Compound; System; Functional; Remark; Bond length d(O-In) [angstrom]; Substrate–adsorbate bond distance d(O–Hf) [angstrom]
OH-terminated amorphous InGaZnO4 (6.9 OH nm⁻²); "surface O atom (bonded to In, and to Hf of the adsorbate; 0.2 Å above the adsorbate-free surface's top heavy atom) beside the adsorbed product of the step O-H* + O-HfCl3* → (O)2HfCl2* + HCl (earlier: HfCl4 binds at O-H and loses Cl as HCl), coverage 0.86 per nm²"; r²SCAN+rVV10; "one small patch, and a learned potential made the glass; the surface is metastable, as it has a lower form; the product may have lower forms"; 2.04; 1.86